Simulation summary

compound; symmetry; method; result
CsH3O6Se2; P1, triclinic; DD-r²SCANH with spin-orbit coupling; excess of the least direct gap over the band gap by DD-r2SCANH 0.00 eV
Ge5Te6; C2/m, monoclinic; r²SCAN; "shear modulus 14 GPa; Young's modulus 38 GPa"